First-principles data

We ran PBEsol on MgZnSSe in Pm (+0.8% isotropic strain within the (001) plane) and found that its longest distance from Mg to its first shell of neighbours is 2.559 Å and its strain normal to the (001) plane is -0.646 %.
We ran r2SCAN on KAlO2 in Pbca (+1.6% isotropic strain within the (001) plane) and found that its energy relative to the unstrained cell is 2.324 meV/atom and its mean in-plane stress, positive in tension is 1.606 GPa.
When La4PdO7 in C2/m (-1% [001] uniaxial strain) is calculated with PBEsol, the energy relative to the unstrained cell is 0.606 meV/atom and the uniaxial stress, positive in tension is -1.218 GPa.
When Hf2Fe2Ir2InGa in P-4m2 is calculated with PET-OMat-S (machine-learned potential), the elastic constant C44 is 92.14 GPa, the Poisson's ratio (Hill average) is 0.300, the longitudinal speed of sound in a polycrystal is 4.549 km/s, the transverse speed of sound in a polycrystal is 2.433 km/s and the elastic Debye temperature is 324.0 K.
We ran PBEsol on cubic Nb3Sn (-3% isotropic strain within the (110) plane) and found that its energy relative to the unstrained cell is 21.63 meV/atom and its mean in-plane stress, positive in tension is -8.150 GPa.
We ran r2SCAN on Zn5CuSiO8 in Immm and found that its calculated band gap is 0.64 eV.
When K2PdHg2Cl8 in C2/m (-1.5% isotropic strain within the (100) plane) is calculated with CHGNet 0.3.0+D3(BJ) (machine-learned potential) (remark: doubtful: it relaxed to a cell whose proportions differ from the given one's by over 8%), the energy relative to the unstrained cell is 1.206 meV/atom and the mean in-plane stress, positive in tension is -0.510 GPa.
We ran PET-OMat-S (machine-learned potential) on HgGe2SnSe4 in Cmmm and found that its volume is 24.6 Å³ per atom.